Simulation summary

Calculations on Ba2ScPaO6 (space group P4/mmm, No. 123) with r²SCAN yield a formation enthalpy of -3.60 eV/atom.
With r²SCAN+U, we obtain for LuFe<sub>2</sub>O<sub>4</sub> (space group P1, No. 1) a formation enthalpy of -2.40 eV/atom.
With r²SCAN, we obtain for SiO<sub>2</sub> (space group I-4m2, No. 119) a formation enthalpy of -3.01 eV/atom. When SiO2 (α) is measured, the formation enthalpy is -910.86 kJ/mol, or -3.1468 eV/atom (298 K).
Calculations on Ni7O8 (space group P4/mmm) with PBE+U yield a formation enthalpy of -1.03 eV/atom.
Calculations on UScAl<sub>4</sub> (space group F-43m, No. 216) with GGA-PBE yield a formation enthalpy of -0.22 eV/atom.
Calculations on Y3Ni (space group Pnma) with GGA-PBE yield a formation enthalpy of -0.25 eV/atom.
With r²SCAN, we obtain for Ba3FeRu2O9 (space group P63/mmc) a formation enthalpy of -2.16 eV/atom.
With HSE, we obtain for SrCaCu2P2 (space group P-3m1) a formation enthalpy of -0.95 eV/atom.
With GGA-PBE, we obtain for CsCrCl<sub>4</sub> (space group C2/c, No. 15) a formation enthalpy of -1.48 eV/atom.
Calculations on Ni<sub>4</sub>Be<sub>2</sub>Al<sub>3</sub> (space group I4/mmm, No. 139) with r²SCAN yield a formation enthalpy of -0.54 eV/atom.
Calculations on Fe<sub>2</sub>Co<sub>4</sub>AlAs (space group P4/mmm, No. 123) with r²SCAN yield a formation enthalpy of -0.27 eV/atom.
Calculations on Hf<sub>5</sub>Sn<sub>3</sub> (space group P6<sub>3</sub>/mcm, No. 193) with r²SCAN yield a formation enthalpy of -0.43 eV/atom.
Calculations on ordered Zr<sub>0.5</sub>Ti<sub>0.5</sub>O<sub>2</sub> (space group Pnc2, No. 30) with r²SCAN yield a formation enthalpy of -3.50 eV/atom. Measurements on ZrTiO4 (Pbcn) find a formation enthalpy of -2024.1 kJ/mol (298 K).
Calculations on MoNiP<sub>8</sub> (space group P-31c, No. 163) with r²SCAN yield a formation enthalpy of -0.31 eV/atom.
With r²SCAN, we obtain for ScCrTe<sub>3</sub> (space group Fddd, No. 70) a formation enthalpy of -0.92 eV/atom.
Calculations on Cs2CaScI6 (space group P-6m2) with r²SCAN yield a formation enthalpy of -1.69 eV/atom.
With rev-vdW-DF2, we obtain for MoTe<sub>4</sub>Br (space group P-1, No. 2) a formation enthalpy of -0.23 eV/atom.
Calculations on Ta3S4 (space group P-3m1) with r²SCAN+rVV10 yield a formation enthalpy of -0.89 eV/atom.
With HSE, we obtain for Ba<sub>4</sub>TiGe<sub>3</sub>O<sub>12</sub> (space group P1, No. 1) a formation enthalpy of -2.56 eV/atom.
With GGA-PBE, we obtain for FeOCl·H<sub>2</sub>O (space group P2<sub>1</sub>, No. 4) a formation enthalpy of -1.03 eV/atom.
Calculations on BeAl<sub>2</sub>GeO<sub>6</sub> (space group P2<sub>1</sub>, No. 4) with r²SCAN yield a formation enthalpy of -2.79 eV/atom.
With r²SCAN, we obtain for Eu<sub>3</sub>Ag<sub>2</sub> (space group P4/mbm, No. 127) a formation enthalpy of -0.25 eV/atom.
Calculations on Ba<sub>2</sub>ZnSb<sub>2</sub> (space group Ibam, No. 72) with r²SCAN yield a formation enthalpy of -1.08 eV/atom.
With r²SCAN, we obtain for Nd2SbO2 (space group I4/mmm) a formation enthalpy of -2.87 eV/atom.
Calculations on CrPtSb (space group F-43m, No. 216) with GGA-PBE yield a formation enthalpy of -0.14 eV/atom.
With GGA-PBEsol, we obtain for YHf<sub>2</sub>SbO<sub>8</sub> (space group P1, No. 1) a formation enthalpy of -2.98 eV/atom.
With r²SCAN, we obtain for FeF3 (space group Cmmm) a formation enthalpy of -2.58 eV/atom. Experiment gives FeF3 (R-3c) a formation enthalpy of -1042 kJ/mol (298 K).
With HSEsol, we obtain for Si<sub>2</sub>CS<sub>2</sub> (space group I-4m2, No. 119) a formation enthalpy of -0.47 eV/atom.
With r²SCAN, we obtain for KAuO<sub>2</sub> (space group Pmmm, No. 47) a formation enthalpy of -0.87 eV/atom.
Calculations on CuNbS<sub>2</sub> (space group P-3m1, No. 164) with r²SCAN yield a formation enthalpy of -0.81 eV/atom.
Calculations on TlPaSe<sub>3</sub> (space group Pnma, No. 62) with r²SCAN+rVV10 yield a formation enthalpy of -1.19 eV/atom.
Calculations on Na<sub>2</sub>FeO<sub>3</sub> (space group C2, No. 5) with r²SCAN yield a formation enthalpy of -1.65 eV/atom.